DFT results

| compound | system | method | remark | result |
|---|---|---|---|---|
| aqueous-phase hydrolysis of the In-As linkage by water in the In(OH)2(H2O)-AsH2 cluster representing InAs | 1 further explicit water, in pure water, hydrolysis | PBE0-D3(BJ)/SMD//B3LYP-D4 | this method missed its lab check; the metal has fewer neighbors than in many solids, so may react far more easily than its film; the metal may hold too few waters; ωB97M-V's barriers on metals are below measured ones | Gibbs energy barrier at 25 °C (largest rise from the reactants or any minimum reached first) 95.0 kJ/mol; log10 of the Eyring rate per bond in s⁻¹ (25 °C, in pure water) -3.8 |
| aqueous reaction between the NH2O⁻ anion and Si(SiH3)2F-H (a cluster analogue of silicon) that breaks the Si–H bond | 3 further explicit waters, etchant at 1 mol/L, associative path | ωB97M-V/C-PCM//B3LYP-D4 | this method missed its lab check | Gibbs energy barrier at 25 °C (largest rise from the reactants or any minimum reached first, even off the path) 79.9 kJ/mol; log10 of the Eyring rate per bond in s⁻¹ (25 °C, 1 mol/L of etchant) -1.2 |
| Si nitride Si-N bond cleavage by OH⁻ (Si(NH2)3-NH2 cluster, aqueous phase) | 1 further explicit water, etchant at 1 mol/L, associative path | r2SCAN-D4/SMD//B3LYP-D4 | this method missed its lab check; with so few waters the barrier may be far off; ωB97M-V's Si-N barriers are far below those from measured etch rates | Gibbs energy barrier at 25 °C (largest rise from the reactants or any minimum reached first) 61.0 kJ/mol; log10 of the Eyring rate per bond in s⁻¹ (25 °C, 1 mol/L of etchant) 2.1 |
| the aqueous cleavage of the Si-Ge bond of SiH(GeH3)(OH)-GeH3 (a cluster model of SiGe) by HF with H3O⁺ | 3 further explicit waters, etchant at 1 mol/L, its parts already together, associative path | ωB97M-V/C-PCM//B3LYP-D4 | this method missed its lab check; ωB97M-V's barriers for Ge and SiGe are far above those from measured etch rates | Gibbs energy barrier at 25 °C (largest rise from the reactants or any minimum reached first) 117.0 kJ/mol; log10 of the Eyring rate per bond in s⁻¹ (25 °C, 1 mol/L of preassociated etchant) -7.7 |
| aqueous cleavage of the Ge-F bond of Ge(OH)3-F by F⁻ | 3 further explicit waters, etchant at 1 mol/L, associative path | r2SCAN-D4/SMD//B3LYP-D4 | this method missed its lab check | Gibbs energy barrier at 25 °C (largest rise from the reactants or any minimum reached first) 31.0 kJ/mol; log10 of the Eyring rate per bond in s⁻¹ (25 °C, 1 mol/L of etchant) 7.4 |
| aqueous cleavage of the Si-N bond of Si(OPO(OH)2)(OH)2-NHSiH3 (a cluster model of nitride in phosphoric acid) by OH⁻ with N(CH3)4⁺ | 3 further explicit waters, etchant at 1 mol/L, its parts already together, an alternative to the lowest path found, associative path | ωB97M-V/C-PCM//B3LYP-D4 | this method missed its lab check; ωB97M-V's Si-N barriers are far below those from measured etch rates | Gibbs energy barrier at 25 °C (largest rise from the reactants or any minimum reached first) 68.3 kJ/mol |
| the aqueous oxidation of the Ge-Ge bond of Ge(GeH3)3-GeH3 (a cluster model of germanium) by H2O2 | 3 further explicit waters, etchant at 1 mol/L, one-step oxidation | r2SCAN-D4/SMD//B3LYP-D4 | this method missed its lab check; another saddle is lower in this method; ωB97M-V's barriers for Ge and SiGe are far above those from measured etch rates | Gibbs energy barrier at 25 °C (largest rise from the reactants or any minimum reached first) 138.8 kJ/mol; log10 of the Eyring rate per bond in s⁻¹ (25 °C, 1 mol/L of etchant) -11.5 |
| cleavage by F⁻ with NH4⁺ of the Si–O bond of Si(NH2)2(OH)–OSiH3, a silicon oxynitride cluster, in aqueous medium | 3 further explicit waters, etchant at 1 mol/L, its parts already together, associative path | PBE0-D3(BJ)/SMD//B3LYP-D4 | this method missed its lab check; probably overstates the barrier, as another protonated group would leave first | Gibbs energy barrier at 25 °C (largest rise from the reactants or any minimum reached first, even off the path) 71.2 kJ/mol; log10 of the Eyring rate per bond in s⁻¹ (25 °C, 1 mol/L of preassociated etchant) 0.3 |
| aqueous oxidation of the Ge-Si bond of Ge(OH)-Si at a corner of a ten-atom cage cut from silicon and capped with H, as on a (111) face, with Si elsewhere (a cluster model of SiGe) by H2O2 | 3 further explicit waters, etchant at 1 mol/L, an alternative to the lowest path found, multistep oxidation | ωB97M-V/SMD//B3LYP-D4 | this method missed its lab check; ωB97M-V's barriers for Ge and SiGe are far above those from measured etch rates | Gibbs energy barrier at 25 °C (largest rise from the reactants or any minimum reached first) 92.1 kJ/mol |
| NH3-assisted hydrolysis of the Si–N bond in the silicon nitride cluster model Si(NHSiH3)(NH2)2-NHSiH3 in aqueous solution | 3 further explicit waters, etchant at 1 mol/L, associative path | r2SCAN-D4/SMD//B3LYP-D4 | this method missed its lab check; ωB97M-V's Si-N barriers are far below those from measured etch rates | Gibbs energy barrier at 25 °C (largest rise from the reactants or any minimum reached first) 54.7 kJ/mol; log10 of the Eyring rate per bond in s⁻¹ (25 °C, 1 mol/L of etchant) 3.2 |
| the aqueous cleavage of the Ge-Si bond of GeH(SiH3)(OH)-SiH3 (a cluster model of SiGe) by F⁻ with NH4⁺ | 3 further explicit waters, etchant at 1 mol/L, its parts already together, an alternative to the lowest path found, direct path with no adduct | ωB97M-V/C-PCM//B3LYP-D4 | this method missed its lab check; ωB97M-V's barriers for Ge and SiGe are far above those from measured etch rates | Gibbs energy barrier at 25 °C (largest rise from the reactants or any minimum reached first) 140.6 kJ/mol |
| Si-O hydrolysis step in acidic wet etching of SiO2 (modeled by the SiF3-OSi(OH)3 cluster) with aqueous H3O⁺ | no further explicit waters, etchant at 1 mol/L, associative path | PBE0-D3(BJ)/SMD//B3LYP-D4 | this method missed its lab check; with so few waters the barrier may be far off | Gibbs energy barrier at 25 °C (largest rise from the reactants or any minimum reached first) 111.0 kJ/mol; log10 of the Eyring rate per bond in s⁻¹ (25 °C, 1 mol/L of etchant) -6.7 |
| splitting of Si(CH3)(OH)2–OSiH3 (a cluster mimicking low-k organosilica) at the Si–O bond by F⁻ in water | 6 further explicit waters, etchant at 1 mol/L, associative path | r2SCAN-D4/SMD//B3LYP-D4 | this method missed its lab check | Gibbs energy barrier at 25 °C (largest rise from the reactants or any minimum reached first) 58.9 kJ/mol; log10 of the Eyring rate per bond in s⁻¹ (25 °C, 1 mol/L of etchant) 2.5 |
| the aqueous cleavage of the Sc-N bond of ScCl2(H2O)-NHSc(OH)2(H2O) (a cluster model of ScN) by HCl | 3 further explicit waters, etchant at 1 mol/L, its parts already together, a path on which the metal first binds the new group | r2SCAN-D4/SMD//B3LYP-D4 | this method missed its lab check; the metal has fewer neighbors than in many solids, so may react far more easily than its film; the metal may hold too few waters; ωB97M-V's barriers on metals are below measured ones; forms with a further bridge, which can be much lower, were left out | Gibbs energy barrier at 25 °C (largest rise from the reactants or any minimum reached first) 53.7 kJ/mol; log10 of the Eyring rate per bond in s⁻¹ (25 °C, 1 mol/L of preassociated etchant) 3.4 |
| the aqueous cleavage of the Si-O bond of SiF3-OAl(OH)2(H2O) (a cluster model of a silicate of Al) by acid hydrolysis with H3O⁺ | 3 further explicit waters, etchant at 1 mol/L, associative path | ωB97M-V/C-PCM//B3LYP-D4 | this method missed its lab check; the metal has fewer neighbors than in many solids, so may react far more easily than its film; the metal may hold too few waters; forms with a further bridge, which can be much lower, were left out | Gibbs energy barrier at 25 °C (largest rise from the reactants or any minimum reached first) 46.5 kJ/mol; log10 of the Eyring rate per bond in s⁻¹ (25 °C, 1 mol/L of etchant) 4.7 |
| the aqueous cleavage of the Si-C bond of Si(OH)3-CH3 (a cluster model of a low-k organosilicate) by HF | 2 further explicit waters, etchant at 1 mol/L, a second alternative to the lowest path found, dissociative path | ωB97M-V/SMD//B3LYP-D4 | this method missed its lab check; rough, as a constrained structure stands in for a saddle | Gibbs energy barrier at 25 °C (largest rise from the reactants or any minimum reached first) 188.3 kJ/mol |
| Ge-H bond cleavage in GeH(SiH3)2-H, a SiGe cluster model, by aqueous HF with H3O⁺ | 3 further explicit waters, etchant at 1 mol/L, its parts already together, direct path with no adduct | PBE0-D3(BJ)/SMD//B3LYP-D4 | this method missed its lab check; ωB97M-V's barriers for Ge and SiGe are far above those from measured etch rates | Gibbs energy barrier at 25 °C (largest rise from the reactants or any minimum reached first) 134.9 kJ/mol; log10 of the Eyring rate per bond in s⁻¹ (25 °C, 1 mol/L of preassociated etchant) -10.8 |
| aqueous-phase hydrolysis of the Ge-Si linkage by water in the Ge(SiH3)(OH)F-SiH3 cluster representing SiGe | 3 further explicit waters, in pure water, associative path | ωB97M-V/SMD//B3LYP-D4 | this method missed its lab check; ωB97M-V's barriers for Ge and SiGe are far above those from measured etch rates | Gibbs energy barrier at 25 °C (largest rise from the reactants or any minimum reached first) 158.3 kJ/mol; log10 of the Eyring rate per bond in s⁻¹ (25 °C, in pure water) -14.9 |
| aqueous cleavage of the Si-O bond of Si(OH)2-O in the ring Si(OH)2O(SiH2O) (a cluster model of strained SiO2) by HO2⁻ (keeping its O-O bond) | 3 further explicit waters, etchant at 1 mol/L, associative path | LC-ωPBE-D3(BJ)/SMD//B3LYP-D4 | this method missed its lab check; another of the molecules may react from a side branch more easily | Gibbs energy barrier at 25 °C (largest rise from the reactants or any minimum reached first) 35.9 kJ/mol; log10 of the Eyring rate per bond in s⁻¹ (25 °C, 1 mol/L of etchant) 6.5 |
| the aqueous cleavage of the Si-H bond of Si(SiH3)3-H (a cluster model of silicon) by water | 1 further explicit water, in pure water, direct path with no adduct | r2SCAN-D4/SMD//B3LYP-D4 | this method missed its lab check | Gibbs energy barrier at 25 °C (largest rise from the reactants or any minimum reached first) 154.4 kJ/mol; log10 of the Eyring rate per bond in s⁻¹ (25 °C, in pure water) -14.3 |
| H3PO4-mediated Si–O bond scission in the SiO2 model cluster Si(OH)3-OSi(OH)3 in water | 1 further explicit water, etchant at 1 mol/L, a second alternative to the lowest path found, associative path | LC-ωPBE-D3(BJ)/SMD//B3LYP-D4 | this method missed its lab check | Gibbs energy barrier at 25 °C (largest rise from the reactants or any minimum reached first) 77.2 kJ/mol |
| Si-N hydrolysis step in acidic wet etching of SiCN (modeled by the SiF3-NHSi(CH3)3 cluster) with aqueous H3O⁺ | 3 further explicit waters, etchant at 1 mol/L, associative path | r2SCAN-D4/SMD//B3LYP-D4 | this method missed its lab check; probably too high, as the hydronium must stay beside the bond; ωB97M-V's Si-N barriers are far below those from measured etch rates | Gibbs energy barrier at 25 °C (largest rise from the reactants or any minimum reached first, even off the path) 51.0 kJ/mol; log10 of the Eyring rate per bond in s⁻¹ (25 °C, 1 mol/L of etchant) 3.9 |
| the aqueous cleavage of the Si-O bond of Si(NH2)(OH)2-OSiH3 (a cluster model of silicon oxynitride) by HF with H3PO4 | 3 further explicit waters, etchant at 1 mol/L, its parts already together, an alternative to the lowest path found, associative path | r2SCAN-D4/SMD//B3LYP-D4 | this method missed its lab check | Gibbs energy barrier at 25 °C (largest rise from the reactants or any minimum reached first) 58.6 kJ/mol |
| OH⁻/N(CH3)4⁺-driven aqueous cleavage of the Si-O bond in the SiO_xN_y model cluster Si(NH2)(OH)2-OSiH3 | 3 further explicit waters, etchant at 1 mol/L, its parts already together, associative path | PBE0-D3(BJ)/SMD//B3LYP-D4 | this method missed its lab check | Gibbs energy barrier at 25 °C (largest rise from the reactants or any minimum reached first) 59.3 kJ/mol; log10 of the Eyring rate per bond in s⁻¹ (25 °C, 1 mol/L of preassociated etchant) 2.4 |
| aqueous-phase reaction of H2O with SiH2(SiH3)-SiH3 (Si cluster model) that breaks the Si-Si bond | 4 further explicit waters, in pure water, an alternative to the lowest path found, direct path with no adduct | ωB97M-V/SMD//B3LYP-D4 | this method missed its lab check | Gibbs energy barrier at 25 °C (largest rise from the reactants or any minimum reached first) 128.9 kJ/mol |
| Si(OH)3-CF3 cluster (modelling a low-k film, as deposited or after a plasma) undergoing H3O⁺-assisted hydrolysis of its Si-C bond in water | 3 further explicit waters, etchant at 1 mol/L, associative path | ωB97M-V/SMD//B3LYP-D4 | this method missed its lab check; probably too high, as the hydronium must stay beside the bond | Gibbs energy barrier at 25 °C (largest rise from the reactants or any minimum reached first) 146.5 kJ/mol; log10 of the Eyring rate per bond in s⁻¹ (25 °C, 1 mol/L of etchant) -12.9; log10 of the second-order Eyring rate constant per bond in L mol⁻¹ s⁻¹ (25 °C, dilute limit) -12.9 |
| reaction Si(OH)3-OGa(OH)2(H2O) + HF2⁻ (aqueous Si–O cleavage, Ga silicate cluster model) | 3 further explicit waters, etchant at 1 mol/L, a second alternative to the lowest path found, associative path | ωB97M-V/C-PCM//B3LYP-D4 | this method missed its lab check; the metal has fewer neighbors than in many solids, so may react far more easily than its film; the metal may hold too few waters; forms with a further bridge, which can be much lower, were left out | Gibbs energy barrier at 25 °C (largest rise from the reactants or any minimum reached first) 49.5 kJ/mol |
| aqueous SiH2(OH)-H + H2O reaction (Si-H cleavage) | 3 further explicit waters, in pure water, associative path | LC-ωPBE-D3(BJ)/SMD//B3LYP-D4 | this method missed its lab check | Gibbs energy barrier at 25 °C (largest rise from the reactants or any minimum reached first) 108.6 kJ/mol; log10 of the Eyring rate per bond in s⁻¹ (25 °C, in pure water) -6.2 |
| reaction in which H2O2 keeps its own O–O bond while splitting the Sc–O bond of Sc(OH)2(H2O)–OSi(OH)3 (a cluster model of scandium silicate) in water | 3 further explicit waters, etchant at 1 mol/L, a path on which the metal first binds the new group | PBE0-D3(BJ)/SMD//B3LYP-D4 | this method missed its lab check; the metal has fewer neighbors than in many solids, so may react far more easily than its film; the metal may hold too few waters; ωB97M-V's barriers on metals are below measured ones; forms with a further bridge, which can be much lower, were left out | Gibbs energy barrier at 25 °C (largest rise from the reactants or any minimum reached first, even off the path) 42.8 kJ/mol; log10 of the Eyring rate per bond in s⁻¹ (25 °C, 1 mol/L of etchant) 5.3 |
| aqueous cleavage of the Si-O bond of Si(OH)3-OC2H5 (a cluster model of deposited SiO2) by water | 3 further explicit waters, in pure water, an alternative to the lowest path found, associative path | PBE0-D3(BJ)/SMD//B3LYP-D4 | this method missed its lab check | Gibbs energy barrier at 25 °C (largest rise from the reactants or any minimum reached first) 89.7 kJ/mol |
| cleavage of the Si–Ge bond by aqueous HF2⁻ in the SiH2(GeH3)-GeH3 cluster model of SiGe | no further explicit waters, etchant at 1 mol/L, associative path | r2SCAN-D4/SMD//B3LYP-D4 | this method missed its lab check; with so few waters the barrier may be far off; ωB97M-V's barriers for Ge and SiGe are far above those from measured etch rates | Gibbs energy barrier at 25 °C (largest rise from the reactants or any minimum reached first) 65.0 kJ/mol; log10 of the Eyring rate per bond in s⁻¹ (25 °C, 1 mol/L of etchant) 1.4 |
| aqueous-phase hydrolysis of the Si-O linkage by water in the Si(OH)2F-OSi(OH)3 cluster representing SiO2 | 2 further explicit waters, in pure water, an alternative to the lowest path found, associative path | ωB97M-V/C-PCM//B3LYP-D4 | this method missed its lab check | Gibbs energy barrier at 25 °C (largest rise from the reactants or any minimum reached first) 65.9 kJ/mol |